Calculated properties

| Formula | System | Method | Remark | Result |
|---|---|---|---|---|
| an isolated pair of neutral Mg and Co atoms | lowest electronic state found, relative to the separate atoms | scalar-relativistic LDA | not checked against measurements | interaction energy (1 Å apart) 49.61 eV; interaction energy (1.1 Å apart) 30.16 eV; interaction energy (1.2 Å apart) 18.73 eV; interaction energy (1.3 Å apart) 11.91 eV; interaction energy (1.4 Å apart) 7.602 eV; interaction energy (1.5 Å apart) 4.576 eV |
| isolated system of one neutral cobalt atom and one neutral ruthenium atom | lowest state found, E(AB) − E(A) − E(B) | scalar-relativistic PBE0 | not checked against measurements | interaction energy (0.7 Å apart) 540.1 eV; interaction energy (0.8 Å apart) 303.5 eV; interaction energy (0.9 Å apart) 177.0 eV; interaction energy (1 Å apart) 104.7 eV; interaction energy (1.1 Å apart) 61.84 eV; interaction energy (1.2 Å apart) 36.13 eV |
| an isolated pair of neutral Br and Ru atoms | lowest electronic state found, relative to the separate atoms | scalar-relativistic Hartree-Fock | not checked against measurements | interaction energy (2.2 Å apart) -1.469 eV |
| isolated system of one neutral arsenic atom and one neutral tungsten atom | lowest state found, E(AB) − E(A) − E(B) | scalar-relativistic r2SCAN | not checked against measurements | interaction energy (0.35 Å apart) 8407.4 eV; interaction energy (0.4 Å apart) 5710.8 eV; interaction energy (0.45 Å apart) 4016.2 eV; interaction energy (0.5 Å apart) 2887.6 eV; interaction energy (0.6 Å apart) 1516.5 eV; interaction energy (0.7 Å apart) 833.5 eV |
| isolated system of one neutral lithium atom and one neutral niobium atom | lowest state found, E(AB) − E(A) − E(B) | scalar-relativistic Hartree-Fock | not checked against measurements | interaction energy (0.1 Å apart) 8470.8 eV; interaction energy (0.125 Å apart) 5854.2 eV; interaction energy (0.15 Å apart) 4235.7 eV; interaction energy (0.2 Å apart) 2464.5 eV; interaction energy (0.25 Å apart) 1598.5 eV; interaction energy (0.3 Å apart) 1107.2 eV |
| isolated system of one neutral yttrium atom and one neutral zirconium atom | lowest state found, E(AB) − E(A) − E(B) | scalar-relativistic r2SCAN | not checked against measurements | interaction energy (0.7 Å apart) 771.9 eV; interaction energy (0.8 Å apart) 486.4 eV; interaction energy (0.9 Å apart) 311.9 eV; interaction energy (1 Å apart) 201.0 eV |
| free pair of neutral vanadium atoms | lowest state found, E(AB) − E(A) − E(B) | scalar-relativistic MP2 | not checked against measurements | interaction energy (0.6 Å apart) 524.4 eV; interaction energy (0.7 Å apart) 277.7 eV; interaction energy (0.8 Å apart) 152.1 eV; interaction energy (0.9 Å apart) 84.38 eV |
| an isolated pair of neutral F and Si atoms | lowest electronic state found, relative to the separate atoms | scalar-relativistic Hartree-Fock | not checked against measurements | interaction energy (0.1 Å apart) 9488.7 eV; interaction energy (0.125 Å apart) 6666.7 eV; interaction energy (0.15 Å apart) 4934.9 eV; interaction energy (0.2 Å apart) 2971.4 eV; interaction energy (0.25 Å apart) 1901.8 eV; interaction energy (0.3 Å apart) 1260.5 eV |
| isolated system of one neutral nitrogen atom and one neutral strontium atom | lowest state found, E(AB) − E(A) − E(B) | scalar-relativistic MP2 | not checked against measurements | interaction energy (0.15 Å apart) 8887.8 eV; interaction energy (0.2 Å apart) 5170.7 eV; interaction energy (0.25 Å apart) 3352.4 eV; interaction energy (0.3 Å apart) 2234.8 eV; interaction energy (0.35 Å apart) 1528.8 eV; interaction energy (0.4 Å apart) 1077.2 eV |
| an isolated pair of neutral Cr and Kr atoms | lowest electronic state found, relative to the separate atoms | scalar-relativistic r2SCAN | not checked against measurements | interaction energy (0.6 Å apart) 824.9 eV; interaction energy (0.7 Å apart) 500.2 eV; interaction energy (0.8 Å apart) 308.9 eV; interaction energy (0.9 Å apart) 192.6 eV; interaction energy (1 Å apart) 123.6 eV; interaction energy (1.1 Å apart) 81.68 eV |
| isolated system of one neutral argon atom and one neutral tellurium atom | lowest state found, E(AB) − E(A) − E(B) | scalar-relativistic CCSD(T) | not checked against measurements | interaction energy (0.4 Å apart) 3068.7 eV; interaction energy (0.45 Å apart) 2236.0 eV; interaction energy (0.5 Å apart) 1681.1 eV; interaction energy (0.6 Å apart) 994.5 eV; interaction energy (0.7 Å apart) 594.9 eV; interaction energy (0.8 Å apart) 375.8 eV |
| isolated system of one neutral xenon atom and one neutral gold atom | lowest state found, E(AB) − E(A) − E(B) | scalar-relativistic ωB97M-V | not checked against measurements | interaction energy (2.6 Å apart) 0.252 eV; interaction energy (2.8 Å apart) 0.050 eV |
| isolated system of one neutral beryllium atom and one neutral magnesium atom | lowest state found, E(AB) − E(A) − E(B) | scalar-relativistic ωB97M-V | not checked against measurements | interaction energy (1.2 Å apart) 12.63 eV; interaction energy (1.3 Å apart) 10.02 eV; interaction energy (1.4 Å apart) 8.009 eV; interaction energy (1.5 Å apart) 6.455 eV; interaction energy (1.6 Å apart) 5.036 eV; interaction energy (1.8 Å apart) 3.129 eV |
| isolated system of one neutral rhodium atom and one neutral lead atom | lowest state found, E(AB) − E(A) − E(B) | scalar-relativistic Hartree-Fock | not checked against measurements | interaction energy (0.9 Å apart) 490.9 eV; interaction energy (1 Å apart) 312.8 eV |
| an isolated pair of neutral He and V atoms | lowest electronic state found, relative to the separate atoms | scalar-relativistic r2SCAN | not checked against measurements; r2SCAN's free V atom has a configuration that isn't the lowest in CCSD(T) | interaction energy (1.6 Å apart) 0.682 eV; interaction energy (1.8 Å apart) 0.303 eV; interaction energy (2 Å apart) 0.175 eV; interaction energy (2.2 Å apart) 0.122 eV; interaction energy (2.4 Å apart) 0.089 eV |
| isolated system of one neutral oxygen atom and one neutral lanthanum atom | lowest state found, E(AB) − E(A) − E(B) | scalar-relativistic MP2 | not checked against measurements | interaction energy (1.3 Å apart) 3.903 eV; interaction energy (1.4 Å apart) -1.887 eV; interaction energy (1.5 Å apart) -5.295 eV |